{"compound": "aluminum vacancy on the (311) face of fcc aluminum", "system": "ideal truncation of the bulk crystal", "method": "r2SCAN + transition-state theory with r2SCAN vibrations", "remark": "this method missed its lab check on pure metals' adatoms", "log10 of the surface-defect hopping diffusivity in cm²/s at 300 °C, parallel to [0-11]": -7.3, "log10 of the surface mass-transport diffusivity δD (cm³/s) at 100 °C along [0-11]": -20.8, "log10 of the surface mass-transport diffusivity δD (cm³/s) at 300 °C along [0-11]": -17.0, "log10 of the surface mass-transport diffusivity δD (cm³/s) at 400 °C along [0-11]": -16.0}
{"compound": "the reaction hfac* → CHC(CF3)O* + CF3CO* on Ru(0001)", "system": "hfac: hexafluoroacetylacetonate", "method": "r2SCAN+rVV10//rev-vdW-DF2", "remark": "not checked against measurements", "energy of reaction with all species adsorbed separately [eV]": 0.16}
{"compound": "rearranged TiH₂Cl₂⁺ → TiHCl₂ + H⁺ (gas phase)", "method": "ωB97M-V//ωB97X-D3(BJ)", "remark": "not checked against measurements; unsure, as CCSD(T) disagrees", "dissociation energy D_0 [eV]": 7.75}
{"compound": "initially bare CoSi2(111), ending in a Si-Co-Si trilayer, after adsorbing 24.6 F per nm²", "system": "surface area of 1.10 nm² per cell", "method": "r2SCAN+rVV10", "remark": "a rebuilt layer, which a real surface needn't reach", "broken back-bond count per simulation cell": 33}
{"compound": "3C-SiC (F-43m) containing 3.0×10²¹ cm⁻³ of substitutional N_Si (6.25% of the Si sublattice)", "system": "periodically repeated neutral impurity with 3m point symmetry, at the pure host's r2SCAN lattice constants, SOC not included", "method": "r²SCAN", "remark": "not checked against measurements; the valence band edge is ill-defined", "calculated average majority-spin in-gap impurity band energy relative to the VBM [eV]": 1.05, "calculated offset from the valence band maximum to the bottom of the majority-spin in-gap dopant band [eV]": 0.67, "calculated in-gap impurity band (IB) upper edge for majority spin (VBM = 0) [eV]": 1.30, "fractional occupancy f of the majority-spin impurity band within the gap [%]": 100, "N-projected weight of the in-gap impurity band (majority spin) [%]": 36, "contribution of the atoms neighboring N to the majority-spin in-gap impurity band [%]": 32}
{"compound": "ZrSi", "space_group": "Cmcm, no. 63", "system": "Zr randomly substituted for Si, defect-to-lattice-site ratio 6.2:100, corresponding to 12% of the silicon positions", "method": "PBEsol", "root-mean-square displacement of atoms from their ideal lattice positions [angstrom]": 0.19, "largest principal strain against the perfect crystal at equal volume (in any cell, uncertain by up to 2 points) [%]": 2.5}
{"compound": "gas-phase dissociative electron attachment e⁻ + B(OEt)2 → B(OEt) + OEt⁻", "method": "B2GP-PLYP-D3(BJ)//ωB97X-D3(BJ)", "remark": "not checked against measurements", "minimum energy thermochemically required for the reaction at 0 K [eV]": 2.04}
{"compound": "(100) HfF₄ surface", "system": "ligand transfer F* + SOCl2 → Cl* + SOFCl, which hands Cl to a top Hf atom (originally bonded to 6 F), surface area of 1.52 nm² per cell", "method": "transition-state theory on r2SCAN+rVV10", "remark": "this method missed its lab check on barriers; a higher saddle may lie on the way; a lower path may exist; the products lie above the transition state", "log10 of the reaction rate per free site (s⁻¹) from the gas at 1 Torr and 250 °C": -0.6, "log10 of the reaction rate per free site (s⁻¹) from the gas at 1 Torr and 350 °C": -0.4, "log10 of the first-order rate constant in s⁻¹ for reaction of the adsorbed reactant at 150 °C": -1.4, "log10 of the first-order rate constant in s⁻¹ for reaction of the adsorbed reactant at 250 °C": 1.4, "log10 of the first-order rate constant in s⁻¹ for reaction of the adsorbed reactant at 350 °C": 3.3}
{"compound": "CF₃CH₂CH₃ → CF₃CH₂ + CH₃ (gas phase)", "system": "parent molecule: 1,1,1-trifluoropropane", "method": "PBE0-D3(BJ)//ωB97X-D3(BJ)", "remark": "not checked against measurements", "dissociation energy at 0 K [eV]": 3.88}
{"compound": "H_i in a-In₂O₃", "system": "180-atom supercell, sample 2", "method": "HSE06 (relaxed in HSE06)", "remark": "a learned potential made the glass; not checked against measurements; the RPA puts such levels lower in energy", "E_c − E(+1/-1) between the ground-state sites of the two charge states (q = -1: hydride only) [eV]": -1.43, "energy separation E_C − E_T for the +1/-1 transition between the lowest-energy sites of the two charge states [eV]": -1.17}
{"compound": "TiSi₂", "space_group": "Fddd, no. 70", "system": "Co diffusion via vacancies, on the Ti sublattice, in a pair with one Ti vacancy, cell setting with a < b < c", "method": "r²SCAN", "remark": "a structure wasn't relaxed in its final electronic state", "QTAIM charge of Co in the ground-state configuration [e]": -0.21, "magnetic moment of Co in the lowest-energy state [Bohr magnetons]": 0.0, "defect relaxation volume in the ground state [Å^3]": -12.0, "shortest Co–Si interatomic distance in the most stable configuration [angstrom]": 2.43}
{"compound": "the gas-phase reaction As(NEt2)3 → As(NHEt)(NEt2)2 + C2H4", "method": "ωB97M(2)//PBE0-D3(BJ)", "remark": "not checked against measurements", "one-step activation enthalpy at 298 K [kJ mol⁻¹]": 265.3}
{"compound": "pristine GaAs(110)", "system": "C atom (in C2H6In; bonded to 3 H and In; one of 2 alike) of reacted InMe3 (split into C2H6In (on As) and CH3 (on Ga)), surface concentration Γ = 0.74 nm⁻²", "method": "r2SCAN ΔSCF on r2SCAN+rVV10 geometries", "remark": "its lab check passed, but had no case like this; other products may be lower", "C 1s binding energy (referenced to the vacuum level of the adsorbate-free surface, calibrated to one measured line) [eV]": 288.58}
{"compound": "hexagonal boron nitride", "system": "Zn-on-B substitution", "method": "r2SCAN+rVV10", "Zn–N nearest-neighbour bond length for charge 0 [angstrom]": 1.85, "magnitude of the Zn displacement from its lattice site for defect charge 0 [angstrom]": 1.16, "Zn–N nearest-neighbour bond length for charge -1 [angstrom]": 1.84, "magnitude of the Zn displacement from its lattice site for defect charge -1 [angstrom]": 1.17}
{"compound": "reaction Ni(iPr-amd)2(g) + 2 SiH2I2(g) → NiSi2(s) + 2 CH3CH(CH3)NCCH2(g) + 2 CH3CN(g) + C2H2(g) + 4 H2(g) + 4 HI(g)", "system": "iPr-amd: N,N'-diisopropylacetamidinate", "method": "ωB97M-V with measured sublimation enthalpies and rev-vdW-DF2's formation energy of the solid", "remark": "this method missed its lab check", "enthalpy of reaction at 298 K [eV]": 8.72}
{"compound": "NH₂/H-terminated AlN(10-10) (one NH₂ on each surface Al, one H on each surface N)", "system": "band of the Mo-N stretch of NH bonded to Al and Mo (mixed with the Al-N stretch of NH bonded to Al and Mo; bend of NH bonded to Al and Mo; one mode per cell) at the reacting site after the step N-H* + MoO2Cl2 → N-MoO2Cl* + HCl, in-plane cell area of 0.9 nm²", "method": "r2SCAN+rVV10", "remark": "the product may have lower forms", "wave number (harmonic) [cm⁻¹]": 811}
{"compound": "protolytic elimination of HCl from SiHCl₃ + HN(CH₃)₂ to form SiHCl₂N(CH₃)₂ in the gas phase", "method": "ωB97X-D3(BJ)", "activation entropy ΔS‡ at 298 K and 1 bar for the singlet pathway from isolated reactants [J/(mol K)]": -170.4, "ΔZPE‡ (singlet, relative to separated reactants) [kJ mol⁻¹]": -0.1}
{"compound": "gaseous GeMe3(SiCl3)", "system": "name: trimethyl(trichlorosilyl)germane", "method": "ωB97M-V without VV10//ωB97X-D3(BJ)", "dipole moment [D]": 2.82}
{"compound": "SrTiO₃ in the perovskite structure with 1 La and 1 Al substituting for Sr and Ti, respectively, per 4 f.u.", "system": "lowest arrangement found, (001) film clamped to the lattice of SrVO3, space group P2, pseudocubic axes a ≤ b", "method": "r2SCAN+rVV10", "remark": "not checked against measurements; for one orientation of the dopants; omits the quantum motion that keeps real SrTiO3 non-polar; includes local shifts around the defects", "mean Ti polar displacement ⟨u_a⟩ [angstrom]": 0.000, "mean polar displacement Δ_Ti along b [angstrom]": 0.000, "average polar displacement of Ti along c [angstrom]": 0.008, "P_ionic from formal oxidation states [μC/cm2]": 0.2}
{"compound": "surface reaction Zn(C₂H₅)F_ads → Zn(C₂H₅)_ads + F_ads on single-crystal Mo(110)", "method": "harmonic transition-state theory on r2SCAN+rVV10//rev-vdW-DF2", "remark": "the same calculation in rev-vdW-DF2 missed its lab check on barriers; no saddle, as the path falls straight to the products", "lg(k_rev/s⁻¹) at 300 °C, site-normalised, unit coverages": 8.7, "log10 of the reactive sticking coefficient at 300 °C": 0.0}
{"compound": "H-covered Ge(001)-2×1, strained by −1.5% in its plane", "system": "reaction H* + H* → H2(g) (recombinative desorption) with one atom from each of two neighbouring top atoms that aren't dimerised (GeH-H and GeH-H), 2.48 nm² cell", "method": "RPBE//r2SCAN+rVV10", "remark": "not checked against measurements", "reaction energy with products at infinite separation [eV]": -0.31, "reaction energy with products still adsorbed [eV]": -0.33, "desorption energy of the gaseous product [eV]": 0.02}
{"compound": "elementary step cyclo[C(CH)CHCHCHCH]* + O* -> cyclo[C(C)CHCHCHCH]* + OH* on the Rh(111) surface", "method": "rev-vdW-DF2", "TS C···H distance (bond cleavage) [angstrom]": 1.43, "hydrogen-oxygen distance in the activated complex (bond being formed) [angstrom]": 1.24, "magnitude of the TS imaginary frequency with the slab atoms held fixed [cm⁻¹]": 1645, "net QTAIM charge on the adsorbate in the transition state [e]": -0.96, "ZPE correction to the forward barrier [eV]": -0.14}
{"compound": "one In atom on free-standing monolayer 1H-MoS2 with Re in place of one Mo", "system": "where it lands", "method": "r2SCAN+rVV10", "electrons lost by In according to Bader charge analysis [e]": 0.71, "Hirshfeld atomic spin moment, In [Bohr magnetons]": 0.00, "net spin magnetization [Bohr magnetons]": 0, "shortest In-S distance [angstrom]": 2.85}
{"compound": "a 6-atom Ir cluster on bare RuO2(110)", "system": "lowest form found, unreacted with the surface", "method": "r2SCAN+rVV10", "remark": "this method missed its lab check; rests on an intact structure that is metastable against reacting with the surface; the slab's magnetism may be an artefact", "cluster binding energy per atom vs. separated adatoms on the surface (positive = bound) [eV]": 1.87, "energy cost of splitting off one atom as an isolated adatom [eV]": 2.06, "reaction energy for dissociation into adsorbed fragments of 4 and 2 atoms [eV]": 3.06}
{"compound": "gaseous CS2", "system": "name: carbon disulfide", "method": "ωB97M-V//ωB97X-D3(BJ)", "IP_vert [eV]": 9.99, "adiabatic ionization energy [eV]": 9.95}
{"compound": "polar orthorhombic (Pca21) Hf0.5Zr0.5O2 with Ca on 9.38% of the cation sites and compensating vacancies on 4.69% of the O sites", "system": "stress-free, one quasi-random Zr15Hf14Ca3O61 cell", "method": "HSE06", "remark": "not checked against measurements; the polar phase is strongly distorted; a more distorted form of the stress-free polar phase is lower", "calculated band gap (counting any defect levels) [eV]": 5.30}
{"compound": "hexagonal La₂O₃", "space_group": "P-3m1, no. 164", "system": "vacancy–vacancy complex (V_O–V_O), charge +1, spin 1/2, on the O site with 6 La at a mean 2.73 Å and the O site with 4 La at a mean 2.39 Å, about Cs symmetry, nucleus: La with 6 O at 2.35 to 2.62 Å, 4.02 Å from the atom with the most spin", "method": "HSE06", "remark": "hardly checked against measurements for such a metal; the orbital term is left out, and may be large; the isotropic part lacks core polarization", "A_iso(¹³⁹La) [MHz]": 153, "anisotropic HF constant b of ¹³⁹La (defined by A∥ = a + 2b) [MHz]": 7.58}
{"compound": "Mo(CO)₆-treated amorphous SiO₂ (4.1 OH/nm², Mo(CO)₅ adsorbed, CO released)", "system": "reaction Mo(CO)5* + H2 → Mo(CO)5(H2) (which leaves the surface), A = 1.45 nm² per cell", "method": "optB88-vdW//r2SCAN+rVV10", "remark": "not checked against measurements; one patch of a glass that a learned potential made; the slab has a lower form", "activation barrier from the adsorbed state [eV]": 0.45, "apparent activation energy relative to the separated reactants [eV]": 0.36, "ΔE, separated reactants → adsorbed products [eV]": 0.09, "ΔE_rxn (separated reactants → separated products) [eV]": 1.06, "desorption energy of the gaseous by-product [eV]": 0.97}
{"compound": "SiH₃F(ads) → SiH₂F(ads) + H(ads) on Si-terminated tetragonal WSi₂(112)", "method": "rev-vdW-DF2", "remark": "not checked against measurements", "energy of reaction with all species adsorbed separately [eV]": -1.11}
{"compound": "cluster of 2 Cu atoms on a MoSe₂ monolayer", "system": "lowest-energy isomer identified, without surface reaction", "method": "r2SCAN+rVV10", "remark": "this method missed its lab check", "cluster binding energy per atom vs. separated adatoms on the surface (positive = bound) [eV]": 0.32, "energy cost of splitting off one atom as an isolated adatom [eV]": 0.64, "formation energy per atom with respect to bulk metal [eV]": 2.20, "E_b/n relative to isolated gas-phase atoms (positive = bound) [eV]": 1.94}
{"compound": "Si₃₆F₈O₆₈ model of FSG (SiOF) containing 7 atom % F", "system": "reaction Si-F + NH3 → Si-NH2 + HF of one molecule with one Si-F bond, for one representative 1.58 Å bond, attacked Si with Si–F 1.58 Å and Si–O 1.60, 1.61 and 1.61 Å, leaving F bonded to 1 Si", "method": "PBE0-D3(BJ) on r2SCAN+rVV10 geometries", "remark": "the same calculation in r2SCAN+rVV10 missed its lab check on reaction energies; the glass is a bond-switching model", "final-state energy relative to the free reactant molecule and pristine glass (by-product in the gas phase, negative if exoergic) [eV]": 0.69}
{"compound": "AlN (wurtzite), La content 8.33% of cation sites", "system": "(0001) film, +2% biaxial strain, Al₄₄La₄N₄₈ SQS cell, homogeneous polarization switching via the h-BN-like structure", "method": "PBEsol", "remark": "not checked against measurements", "ΔE_sw (switching barrier) [meV per formula unit]": 283.5, "energy difference between the reversed and initial states at fixed dopant positions [meV per formula unit]": 0.9, "half the switched polarization along c [μC/cm2]": 116.2}